- Pt2S2Se4Zr [Cm], antimony replacing sulfur (next to 1 Pt and 2 Zr), with 8.33% antimony: rVV10 (remark: doubtful) net spin moment of the cell 0.249 μB, largest spin moment on one atom 0.055 μB
- orthorhombic copper metagermanate, bismuth replacing germanium, with 12.5% bismuth: DFT-LDA (remark: not the ground state; doubtful) net spin moment of the cell 0.001 μB, largest spin moment on one atom 0.001 μB